DFT results

PbTiO3 (100) (P4mm)/Bi2O2Se (101) (I4/mmm) stack by r2SCAN+rVV10 with HSE06 band edges -> valence offset (film less substrate) -0.34 eV
BaSrTi2O6 (100) (I4mm) [perovskite (110)]/CdP2 (100) (Pna21) stack by r2SCAN+rVV10 with HSE06 band edges -> valence offset (film less substrate) -1.63 eV, conduction offset (film less substrate) -0.44 eV
CuInO2 (01-12) (R-3m)/GaSb (110) (F-43m) stack by r2SCAN+rVV10 with HSE06 band edges -> valence offset (film less substrate) -1.49 eV, conduction offset (film less substrate) -0.42 eV
P42/nmc HfO2(100) on P-1 In4Sn3O12(001) by r2SCAN+rVV10 with HSE06 band edges -> valence offset (film less substrate) 0.72 eV, conduction offset (film less substrate) 4.24 eV
CdS (100) (F-43m)/Sb2S3 (100) (Pnma) stack by r2SCAN+rVV10 with HSE06 band edges -> valence offset (film less substrate) 0.15 eV, conduction offset (film less substrate) 0.47 eV
F-43m InAs(110) on P-4m2 InGaAs2(112) [zincblende (110)], fit 2 by HSE06 (remark: not checked against measurements) -> valence offset (film less substrate) -0.02 eV, conduction offset (film less substrate) -0.32 eV
Si3N4 (10-10) (P63/m)/Bi2S3 (100) (Pnma) stack by r2SCAN+rVV10 with HSE06 band edges -> valence offset (film less substrate) -0.31 eV
Ga2AsP (100) (P-4m2) [zincblende (110)]/SrMg2Bi2 (10-11) (P-3m1) stack by r2SCAN+rVV10 with HSE06 band edges -> valence offset (film less substrate) -0.93 eV, conduction offset (film less substrate) 0.27 eV